Calculations on an In atom (bonded to 5 O; 3.30 Å from the defect) at an O vacancy holding two H (charge +2; as one H on metal and a hydroxyl; the missing O was bonded to 3 In; nearest metals In at 2.1 Å, In at 2.1 Å, In at 2.3 Å, In at 3.4 Å and In at 3.6 Å) in amorphous indium-zinc oxide (5:1 In:Zn) with r2SCAN meta-GGA (remark: such values missed their lab check, which had only other elements; a learned potential made the glass; includes a lasting rearrangement of the glass) yield a ¹¹⁵In quadrupolar coupling constant C_Q of 358 MHz and an EFG asymmetry parameter η of 0.23.

Calculations on an In atom (bonded to 6 O; 2.62 Å from the defect) at an O vacancy holding one H (charge +1; as H on metal; the missing O was bonded to 2 In and 2 Zn; nearest metals Zn at 1.8 Å, Zn at 1.9 Å, In at 2.2 Å, In at 2.6 Å and Ga at 3.4 Å) in amorphous In-Ga-Zn oxide (In:Ga:Zn = 2:1:2) with r2SCAN meta-GGA (remark: such values missed their lab check, which had only other elements; a learned potential made the glass) yield a ¹¹⁵In quadrupolar coupling constant C_Q of 217 MHz and an EFG asymmetry parameter η of 0.87.

Calculations on an In atom (bonded to 6 O; 3.87 Å from the defect) at interstitial H (charge -1; as a hydroxyl; nearest metals Zn at 2.4 Å, Zn at 2.4 Å, In at 2.7 Å, In at 2.7 Å and Ga at 2.7 Å) in non-crystalline In–Ga–Zn oxide with [In]:[Ga]:[Zn] = 5:1:3 with HSE06 on r2SCAN geometries (remark: such values missed their lab check, which had only other elements; a learned potential made the glass; it may ionize in a larger cell; metals trap two of the electrons, and in HSE06 such forms are almost never as stable as charge +1; the sign means little, as η is near 1) yield a ¹¹⁵In quadrupolar coupling constant C_Q of -100 MHz.

Calculations on an In atom (neighbours O at 2.08, 2.12, 2.13, 2.24 and 2.25 Å; nearest metal Ga at 3.19 Å; 2.34 Å from the defect) at an O vacancy (charge +2; the missing O was bonded to 2 In and 1 Ga; nearest metals In at 2.3 Å, In at 2.3 Å, Ga at 2.4 Å, Zn at 2.6 Å and Zn at 3.4 Å) in amorphous In-Ga-Zn oxide (In:Ga:Zn = 4:2:3) with LAK on r2SCAN geometries (remark: such values missed their lab check, which had only other elements; a learned potential made the glass) yield a ¹¹⁵In quadrupolar coupling constant C_Q of -222 MHz and an EFG asymmetry parameter η of 0.78.